DFT results

zinc-blende InP (space group F-43m), Be on In's site next to Mg on In's site, charge 0, Cs symmetry by PBEsol at r²SCAN's lattice (remark: the defect has a further local mode, which wasn't calculated; further local modes may be missing) -> Be–P separation averaged over 4 neighbours of the defect's beryllium atom (64-site supercell, single-k-point sampling) 2.203 Å, Mg–P separation averaged over 3 neighbours of the defect's magnesium atom (64-site supercell, single-k-point sampling) 2.491 Å